Simulation summary

bare W(110), reaction Hf(OiPr)4 → Hf(OiPr)3* + OiPr* (Hf(OiPr)4 = tetraisopropoxohafnium) at a full inhibitor layer of aniline (bound by aniline → C6H6N* + ½ H2; 2.0 per nm²), less one molecule per cell,, 1.48 nm² cell, gas at 10 Pa
functional: transition-state theory on rev-vdW-DF2//r2SCAN+rVV10
remark: not checked against measurements; an unconfirmed saddle; the product can fall back, so it assumes a further step that takes 1 s; with estimated vibrations
log10 of the net rate per site in s⁻¹, ignoring competing reactions (150 °C): -6.9
log10 of the net rate per site in s⁻¹, ignoring competing reactions (250 °C): -5.6
log10 of the net rate per site in s⁻¹, ignoring competing reactions (350 °C): -4.7

amorphous SiO2 with one OH group to six Si (modelled as Si36O75H6), one He atom, at one cell's lowest site, centred 3.2 Å from the nearest atom of the undisturbed glass, closest contacts He to O 3.20 Å and He to O 3.21 Å
functional: PBE0-D3(BJ) on r2SCAN+rVV10 geometries
remark: not checked against measurements; the glass is a bond-switching model
solution energy (from the free gas, negative if bound): -0.06 eV

4H-carborundum [P6_3mc, #186], substitutional nitrogen on the carbon site neighboring substitutional boron on the silicon site (N_C–B_Si), 4H polytype, charge 0, on the Si site with 4 C at 1.89 to 1.90 Å and the C site with 4 Si at 1.88 to 1.90 Å, atom: N with 3 Si at 1.80 Å, part of the defect
functional: r2SCAN meta-GGA
Bader charge of N (ground state): -2.23 e

Si(100)-(2×1), with one H on each dimer atom, reaction Si-H* + SiH2I2 → Si-SiH2I* + HI (ligand exchange on a hydrogen-ended surface), 1.18 nm² cell
functional: transition-state theory on ωB97M-V//r2SCAN+rVV10
remark: not checked against measurements
log10 of the rate constant of crossing the barrier in s⁻¹ (from the adsorbed state, 300 °C): -1.4
log10 of the rate constant of crossing the barrier in s⁻¹ (from the adsorbed state, 400 °C): 0.7

amorphous multicomponent oxide with In, Ga and Zn cations in a mole ratio of 2:1:2, O atom (of a hydroxyl; neighbours In at 2.12 Å (which has 6 O), Zn at 2.15 Å (5 O), In at 2.34 Å (6 O); H at 1.005 Å; 1.0 Å from the defect) at interstitial H (charge +1; as a hydroxyl; nearest metals In at 2.5 Å, In at 2.7 Å, In at 2.8 Å, Zn at 2.8 Å and In at 2.9 Å)
functional: LAK on r2SCAN geometries
remark: such values missed their lab check; a learned potential made the glass; includes a lasting rearrangement of the glass
quadrupole coupling C_Q of ¹⁷O: -4.12 MHz
field-gradient asymmetry η: 0.81

gaseous Ni(MeCp)(allyl), name: (allyl)(methylcyclopentadienyl)nickel
functional: ωB97M-V//ωB97X-D3(BJ)
Ni 3d share of the orbital emptied by vertical ionization: 61 %
C 2p share of the orbital emptied by vertical ionization: 35 %
root-mean-square radius of the orbital emptied by vertical ionization: 1.5 Å

gas-phase reaction AlBr3(SMe2) → AlBr3 + Me2S
functional: PBE0-D3(BJ)
remark: this method missed its lab check
bond dissociation enthalpy at 298 K: 128.1 kJ/mol
reaction entropy at 298 K and 1 bar: 159 J/(mol K)

Ce-substituted Pca2₁ ZrO2, 6.25% of cation sites, film orientation (111), +2% biaxial strain, Zr30Ce2O64 simulation cell, one quasi-random structure
functional: DFT-LDA
remark: not checked against measurements
lattice constant a: 5.271 Å
lattice constant b: 5.088 Å
lattice constant c: 5.092 Å

gaseous Si(vinyl)F3, name: trifluoro(vinyl)silane
functional: B2GP-PLYP-D3(BJ)//ωB97X-D3(BJ)
remark: not checked against measurements; the ion is at best metastable
anion vertical detachment energy: 0.27 eV

surface reaction COH(ads) → OH(ads) + C(ads) on the Si/Ti-terminated (131) face of C54-TiSi2 (lattice parameters a < b < c)
functional: r2SCAN+rVV10//rev-vdW-DF2
remark: not checked against measurements; the surface itself rearranges
reaction energy (each species adsorbed separately): -1.38 eV

Ta3N5 (tritantalum pentanitride) [Cmcm, #63], substitutional carbon on the nitrogen site (C_N), Wyckoff position 4c, coordinated by 4 Ta at an average distance of 2.14 Å
functional: r2SCAN with HSE06 band edges
remark: a lower state may be missing; a further charge may be stable; a charge may not be stable; this method missed its lab check
highest stable charge: 5 e
lowest stable charge: -1 e

monoclinic (P21/c) HfO2 with uncompensated vacancies on 4.69% of the O sites, stress-free, Hf32O61 cell
functional: HSE06 on r2SCAN+rVV10 geometries
remark: not checked against measurements
highest filled level relative to the polar Pca21 phase's (aligned at the anions): 0.27 eV
lowest empty level relative to the polar Pca21 phase's (aligned at the anions): 0.27 eV

Sr(C5Me5)2 adsorbed on bare Cu(111), molecular adsorbate, areal density 0.67 nm⁻²
functional: rev-vdW-DF2
remark: the same calculation in r2SCAN+rVV10 missed its lab check
adsorption energy (negative if bound): -1.19 eV

rutile TiO2, (111) film clamped to the lattice of SnO2, space group Cc, the ideal rutile cell's axes a ≤ b
functional: r2SCAN+rVV10
remark: not checked against measurements; the cell is polar, so this may be a frozen ferroelectric's response; undoped rutile TiO2 comes out much too soft
ionic polarization from formal charges: 27.5 μC/cm²

amorphous multicomponent oxide with In, Ga and Zn cations in a mole ratio of 4:2:3, O atom (bonded to 2 Ga and 1 Zn at 1.82 to 1.96 Å), defect-free, melt-quenched sample 4
functional: r2SCAN meta-GGA
remark: such values missed their lab check; a learned potential made the glass
quadrupole coupling C_Q of ¹⁷O: 4.85 MHz
field-gradient asymmetry η: 0.48

gaseous RuCl2(CO)3, name: tricarbonyldichlororuthenium
functional: ωB97X-D3(BJ)
largest C-Ru-Cl angle: 170 degrees
Cl-Ru-Cl angle: 90 degrees